crystal & symmetry & case & theory & computed VBM–CBM gap [eV] \\
\hline
orthorhombic ZnCd$_4$SSe$_4$ & Imm2 & - & evGW@r²SCAN & 1.73 \\
NaRbBi2Se4 & C2 & - & M06-HF & 6.58 \\
rhombohedral CdGa$_4$P$_4$Se & R3m & - & DD-r²SCANH & 2.30 \\
LaRhAs & I41md & -0.75% biaxial strain in the (001) plane & HSE06 & 0.00 \\